Simulation summary

PBE predicts that MgCdSn$_2$Se$_4$ [Cmmm, orthorhombic] (+0.8% [001] uniaxial strain) has a longest distance from Mg to its first shell of neighbours of 2.895 Å and a mean transverse strain of -0.255 %.

PBE gives MgZn$_2$O$_3$ [Imm2, orthorhombic] (+2% [010] uniaxial strain) a longest distance from Mg to its first shell of neighbours of 1.994 Å and a mean transverse strain of -0.722 %.

r2SCAN gives Mg2Zn3O5 [Imm2] (+1.5% biaxial strain in the (010) plane) a longest distance from Mg to its first shell of neighbours of 1.978 Å and a strain normal to the (010) plane of -1.281 %.

r²SCAN+D3(BJ) gives MgSn$_5$O$_6$ [Pm, monoclinic] (external pressure of 2.5 GPa) a longest distance from Mg to its first shell of neighbours of 2.019 Å and a change in volume of -6.579 %.

PBEsol predicts that ordered Mg$_{0.8}$Cd$_{0.2}$O [Immm, orthorhombic] (external pressure of 8 GPa) has a longest distance from Mg to its first shell of neighbours of 2.176 Å and a change in volume of -4.554 %.

PBE predicts that MgPbZnS$_3$ [Imm2, orthorhombic] (external pressure of 6 GPa) has a longest distance from Mg to its first shell of neighbours of 2.780 Å and a change in volume of -7.850 %.

rev-vdW-DF2 gives MgGeO$_2$ [C2/m, monoclinic] (external pressure of 20 GPa) a longest distance from Mg to its first shell of neighbours of 2.091 Å and a change in volume of -16.48 %.

PBEsol gives MgCdW$_2$O$_6$ [Pmn2$_1$, orthorhombic] (biaxially strained by -2.4% in the (010) plane) a longest distance from Mg to its first shell of neighbours of 2.486 Å and a strain normal to the (010) plane of 2.739 %.

PBE gives MgHfTa$_2$O$_8$ [C2, monoclinic] (+0.5% [001] uniaxial strain) a longest distance from Mg to its first shell of neighbours of 2.275 Å and a mean transverse strain of -0.175 %.

r2SCAN predicts that Mg$_3$Cd$_3$Zn$_2$O$_8$ [Pmm2, orthorhombic] (biaxially strained by -3% in the (001) plane) has a longest distance from Mg to its first shell of neighbours of 2.214 Å and a strain normal to the (001) plane of 2.692 %.

PBE gives Mg7ZnO8 [P2/m] (at 1.5 GPa) a longest distance from Mg to its first shell of neighbours of 2.129 Å and a change in volume of -0.952 %.

PBEsol gives Mg3B2O6 [Pnnm] a longest distance from Mg to its first shell of neighbours of 2.156 Å.